First-principles data

compound	space group	method	remark	magnetic moment [μB/atom]
Ca5 Te7 Y2	I4/mmm	r2SCAN+rVV10	-	0.0
As4 In6 Mg1 Se4	P-42m	r2SCAN+rVV10	-	0.0
C2 F14 Fe2 O5 Sb2	P1	r2SCAN+U+rVV10	-	0.0
Au2 Cd1 S4 Si1	I-42d	r2SCANh	-	0.0
Ba1 Bi3 Ca2	Pmmm	rev-vdW-DF2	-	0.0
Ir2 O8 Sr3	P-62c	r2SCAN meta-GGA	-	0.0
Cl2 I1 K1	Pnma	r2SCAN+rVV10	-	0.0
La3 S1 Sb2	P-3m1	r2SCAN+rVV10	-	0.0
MoSe2	P31m	r2SCAN+rVV10	-	0.0
Mo1 Nb1 V3 Zr1	R3m	r2SCAN meta-GGA	the magnetic order is undecided	0.0
Nb2 O6 Pb1	Pbcn	r2SCAN meta-GGA	-	0.0
Sr3LaP3	R3c	r2SCAN+rVV10	-	0.0
As2 Cd1 P4 Pt1	Pnnn	r2SCAN meta-GGA	-	0.0
Ga2 Hg1 Te2	P-3m1	r2SCAN+rVV10	-	0.0
La2W3O12	Pbcn	r2SCAN0	-	0.0
Be2 Pt1	I4/mmm	r2SCAN meta-GGA	-	0.0
In1 Ir1 O6 Sr2	C2/m	r2SCAN meta-GGA	-	0.0
Au2 Ca1	Imma	DFT (PBEsol)	-	0.0
Ba1 Na2 S2	P-3m1	HSE06 hybrid DFT	-	0.0
Bi1 Ga1 O7 Sb1 Y1	Imma	r2SCAN meta-GGA	-	0.0
Co4 Ge3 Sb6 Se3	R-3	r2SCAN meta-GGA	-	0.0
Ag1 Ge1 Sb1 Se3	Cc	r2SCAN meta-GGA	-	0.0
Ag1 Ca1 La1 S1 Se2	Cmcm	r2SCAN meta-GGA	-	0.0
Ga2 Ge1 P4 Zn1	I-42m	HSE06 hybrid DFT	-	0.0